Calculated properties

compound & case & method & remark & Voronoi spin population of the atom [electrons] \\
\hline
monoclinic hafnium dioxide & Sn_Hf–F_O complex, charge 0, spin 1/2, on the O site with 3 Hf at a mean 2.08 Å, about C1 symmetry, nucleus: F with 2 Hf at 2.08 to 2.21 Å and 1 Sn at 2.34 Å, part of the defect, 2.34 Å from the atom with the most spin & PBEsol on HSE06 geometries & this charge is never the stable one & 0.052 \\
4H-carborundum & H_i–Be_Si complex, 4H polytype, charge 0, spin 1/2, on the quasi-cubic site of Si, about C1 symmetry, nucleus: Si with 4 C at 1.87 to 1.92 Å, 1.87 Å from the atom with the most spin & PBEsol on HSE06 geometries & - & 0.006 \\